Computed values

Calculations on intermetallic CsMgBi (P4/nmm, no. 129) with LDA yield a formation enthalpy of -0.63 eV atom⁻¹.

With r2SCAN+rVV10, we obtain for WTaSiN (Pmm2, no. 25) (remark: doubtful: it includes the strain energy of another functional's geometry) a formation enthalpy of -0.27 eV atom⁻¹.

With PBE+D3, we obtain for Li4NH (I41/a) a formation enthalpy of -0.55 eV atom⁻¹.

With GGA-PBEsol, we obtain for intermetallic Ag7Mg (P-6m2, no. 187) a formation enthalpy of -0.09 eV atom⁻¹.

With rVV10, we obtain for the copper zinc oxide CuZnO2 (P4mm, no. 99) a formation enthalpy of -0.85 eV atom⁻¹.

With PBE+D3(BJ), we obtain for CdIn4As4S (R3m, no. 160) (remark: doubtful: it includes the strain energy of another functional's geometry) a formation enthalpy of -0.24 eV atom⁻¹.

Calculations on the calcium barium sulfide Ca3BaS (Pm-3m, no. 221) with GGA-PBE yield a formation enthalpy of -0.63 eV atom⁻¹.

Calculations on the scandium indium nitride Sc5In2N7 (C2/m, no. 12) (ordering with C2/m symmetry, 38% of pairs unlike) with RPBE (remark: doubtful: it includes the strain energy of another functional's geometry) yield a formation enthalpy of -1.07 eV atom⁻¹.

With GGA-PBE, we obtain for HfSi6C7 (R3m, no. 160) a formation enthalpy of -0.18 eV atom⁻¹.

With PBE+D3(BJ), we obtain for the magnesium tin oxide MgSnO2 (P4/nmm, no. 129) a formation enthalpy of -1.85 eV atom⁻¹.

Calculations on Hf5S8Se2 (P-3m1) with PBE+D3(BJ) yield a formation enthalpy of -1.62 eV atom⁻¹.

With r²SCAN, we obtain for the hafnium niobium titanium oxide HfNbTi2O8 (Cmm2, no. 35) (remark: doubtful: it includes the strain energy of another functional's geometry) a formation enthalpy of -3.28 eV atom⁻¹.

Calculations on LiAsO3 (R-3c, no. 167) with MACE-MPA-0 (machine-learned potential) yield a formation enthalpy of -1.46 eV atom⁻¹.

Calculations on ZnCdO2 (P4/mmm) with GGA-PBEsol yield a formation enthalpy of -1.12 eV atom⁻¹.

Calculations on the tungsten iron cobalt carbide W3FeCo2C (Fd-3m, no. 227) with GGA-PBE yield a formation enthalpy of -0.03 eV atom⁻¹.

Calculations on W3C (Pnma) with GGA-PBEsol yield a formation enthalpy of 0.10 eV atom⁻¹.